When tetragonal ZnYMgCa [P4mm, #99] is calculated with DFT-HSE06, the average electron speed at the Fermi level is 3.974 10⁵ m/s.

When orthorhombic In$_{3}$P$_{2}$As [Pmn2$_{1}$, #31] is calculated with GFN1-xTB (tight binding), the average volume per atom is 27.0 A^3/atom.

When monoclinic SrOBr [C2/m, #12] is calculated with mBEEF (remark: doubtful), the CBM effective mass is 1.75 mₑ.

When Na2S2ScSe2Y [P2/m, monoclinic] is calculated with DFT-r2SCAN, the ε(0) is 14.8.

When hexagonal W$_{2}$N [P6$_{3}$/mmc, #194] is calculated with PET-OMAD-S (machine-learned potential), the average volume per atom is 11.9 A^3/atom.

We ran DFT-PBEsol on tetragonal Nb$_{2}$SiSb$_{3}$ [P$\bar{4}$m2, #115] and found that its average volume per atom is 19.8 A^3/atom.

When ZrPdAuZn [F-43m] is calculated with MACE-MPA-0 (machine-learned potential) (remark: without LO-TO splitting), the highest optical phonon frequency at Γ is 152 1/cm.

When monoclinic AgSO$_{3}$ [P2$_{1}$/m, #11] is calculated with DFT-r2SCAN, the formation energy from the elements is -0.58 eV atom⁻¹.